HSE06 gives a Mo_Al center in corundum (alumina) (M_tot = 1 μ_B at q = -2, M_tot = 0 μ_B at q = -3) a (3-/2-) thermodynamic transition level above the valence band edge of 7.92 eV and a (3-/2-) thermodynamic transition level below the conduction band edge of 0.19 eV.
r²SCAN+rVV10 on r²SCAN geometries predicts that an Mo atom inserted into amorphous Y2O3 (energetically preferred site of each cell, arithmetic mean over cells) (remark: not checked against measurements; a learned potential made the glass; an electronic state is unsure) has a (2+/3+) thermodynamic transition level above the valence band edge of 2.79 eV and a (+/2+) thermodynamic transition level above the valence band edge of 2.94 eV.